DFT results

crystal & space group & case & theory & remark & result & experimental value \\
\hline
tetragonal Ti4Ga2AlGe5 & I-4m2 & - & PBEsol & - & formation energy -0.51 eV/atom & - \\
hexagonal YPdTl & P-62m & - & r2SCAN & - & magnetic moment 0.00 μB/atom & - \\
monoclinic YZrO3 & C2 & point defect C_i & the study of a defect (r2SCAN, against HSE06's band edges) & - & defect's formation energy in mid-gap, under the growth that favours it 1.93 eV; interstitial's formation energy in mid-gap, from its element -0.14 eV & - \\
triclinic Y17Bi6SbO36 & P1 & - & r2SCANh & with spin-orbit coupling & energy above competing phases 138 meV/atom & - \\
hexagonal Ba3OsN3(0001) & P63/m & - & r2SCAN & - & ionization potential 2.34 eV & - \\
CeZrIn6 & P4/mmm & - & PBEsol & - & formation energy -0.36 eV/atom & - \\
Lu2Se2S & R-3m & (11-20) surface & band alignment in G0W0 (on r2SCAN's bands) & - & ionisation energy by G0W0 6.57 eV; electron affinity by G0W0 3.85 eV & - \\
monoclinic Hg2Ge2As3P & C2 & - & r2SCAN+rVV10 & - & energy of the cheapest swap of two unlike atoms 1.04 eV & - \\
orthorhombic MoRu & Cmmm & - & r2SCAN & - & formation energy 0.01 eV/atom & - \\
orthorhombic Fe3B & Pnma & interstitial Zn & r2SCAN & with one B atom pushed out of its site, with the framework broken & binding energy of one added Zn atom -3.17 eV & - \\
orthorhombic V36C23Cl & Pmm2 & no spin & r2SCAN & - & volume 9.8 Å³/atom & - \\
Ca3Au3In & Cmcm & (010) surface & r2SCAN & - & surface energy 0.75 J/m2 & - \\
tetragonal TiBe16Si15As32 & I-4 & - & HSEsol & - & volume 18.6 Å³/atom & - \\
TiVCu2 & P4/nmm & - & r2SCAN & - & magnetic moment 0.00 μB/atom & - \\
Rb3Y(BO3)2 & Pnnm & neutral B vacancy & r2SCAN & - & change of the net moment by a vacancy 1 μB & - \\
Gd2S3-type Y2O3 & - & - & r2SCAN & - & density 5.86 g/cm³; energy above competing phases 101 meV/atom; cohesive energy 7.12 eV/atom & Y2O3 (Ia-3): cohesive energy = 7.257 eV per atom (heats of formation); Y2O3 (cubic, Ia-3): density = 5.03 g/cm³ (theoretical density) \\
cubic Fe7Rh & Im-3m & - & r2SCAN & - & magnetic moment 2.51 μB/atom & - \\
triclinic Sr16V7WO32 & P-1 & - & r2SCAN+U & - & shear modulus 81 GPa; Young's modulus 203 GPa & - \\
tetragonal YZnAsO & P4/nmm & - & a fit to the RPA's screening (on r2SCAN's bands) & - & inverse range of the screening 1.32 Å⁻¹ & - \\
rhombohedral MgZrO3(0001) & R-3 & - & the study of adsorption in HSE06+D4 (starting from r2SCAN's structures) & - & adsorption energy of F by HSE06+D4 1.943 eV & - \\
tetragonal CdGa2GeN4 & I-42m & - & r2SCAN & - & bulk modulus 180 GPa & - \\
rhombohedral Nb5Al2C3 & R-3m & - & r2SCAN & - & shear modulus 135 GPa; Young's modulus 330 GPa & - \\
cubic Rh7In(111) & Fm-3m & - & r2SCAN & - & adsorption energy of H by r2SCAN -0.74 eV; adsorption energy of O by r2SCAN 0.01 eV; adsorption energy of H less that of O by r2SCAN -0.76 eV & - \\
monoclinic Bi3InTa12O36 & Cm & - & r2SCANh & - & calculated band gap with spin-orbit coupling 3.98 eV; density 8.82 g/cm³; energy above competing phases 32 meV/atom & - \\